We ran r²SCAN on Al1 As1 Ga1 N1 in No. 17 and found that its atomic volume is 16.0 A^3/atom.
We ran GGA-PBEsol on Br6 Sb1 Tl1 in No. 12 (remark: doubtful) and found that its orientationally averaged electronic relative permittivity εr,∞ is 5.193 and its directionally averaged long-wavelength refractive index is 2.279.